compound  space group  method  result
Cs2NiO2  I4/mmm  r2SCAN+U+rVV10  ΔE to next VB (same spin) 0.00 eV
zinc monoantimonide  Imm2  r2SCAN+rVV10  3d-projected local density of states at the Fermi level per eV per zinc atom 0.012; 5s-projected local density of states at the Fermi level per eV per antimony atom 0.020; 5p-projected local density of states at the Fermi level per eV per antimony atom 0.43
NS3Ti3  P21/m  HSE06  calculated E_gap 0.0 eV
Mg3MnAu4  P4/mmm  r²SCAN  optical reflectivity R at 450 nm 75 %; optical reflectivity R at 550 nm 80 %; optical reflectivity R at 633 nm 82 %; optical reflectivity R at 650 nm 82 %
Y2Mg3Ag  Pmm2  r²SCAN  4d-projected local density of states at the Fermi level per eV per yttrium atom 1.53; 4d-projected local density of states at the Fermi level per eV per silver atom 0.058
AgCu2S4Ti  I-42m  r²SCAN  worst-axis resistivity scaling figure of merit ρ_0 × λ 37.9 ×10⁻¹⁶ Ω m²; charge-current spin polarization P_j -59 %
Nb4Ta5Ti4  C2/m  r²SCAN  3d-projected local density of states at the Fermi level per eV per titanium atom 1.54; 5d-projected local density of states at the Fermi level per eV per tantalum atom 1.09; 4d-projected local density of states at the Fermi level per eV per niobium atom 1.02
Ca2Cu3Mg  R-3m  r²SCAN  size of the Mg NMR quadrupolar coupling C_Q 3.60 MHz; highest Mg NQR frequency 1.08 MHz; copper electric field gradient (V_zz) -2.47 ×10²¹ V/m²; η of the EFG at Cu 0.81; size of the Cu NMR quadrupolar coupling C_Q 13.1 MHz; highest Cu NQR frequency 7.25 MHz
AgBa2Ge3Zn4  P-4m2  r²SCAN  C11 100 GPa; C12 27.6 GPa; C13 48.2 GPa; C33 84.0 GPa; C44 30.5 GPa; C66 28.4 GPa
Cs4EuF12Mg3  R-3m  r²SCAN  energy above hull (E_hull) 0.0 meV/atom; cohesion energy 4.57 eV per atom; density 4.64 g/cc
Mg4IrPdSi2  P-6m2  r²SCAN  bulk modulus B_0 104 GPa
K3Bi3ZrS8  R-3m  HSE06  calculated minimum direct band gap 2.83 eV; calculated energy gap including spin-orbit interaction 1.92 eV; calculated smallest direct gap including spin–orbit coupling (SOC) 2.27 eV
BiO6RhTi  P312  r²SCAN  size of the O NMR quadrupolar coupling C_Q 5.92 MHz; highest O NQR frequency 1.59 MHz
GaIn2Sr8  C2/m  r²SCAN  average Sr Bader charge 1.10 e; average In Bader charge -2.91 e; average Ga Bader charge -2.98 e
Au2OSr4  I4/mmm  r²SCAN  5d orbital population per Au atom (occupied states) 9.9; normalized first moment of the occupied Au 5d projected density of states about E_F -4.73 eV; 2p orbital population per O atom (occupied states) 5.4; normalized first moment of the occupied O 2p projected density of states about E_F -4.12 eV
CdFNa2O4P  Pnma  r²SCAN  bulk modulus B_0 76 GPa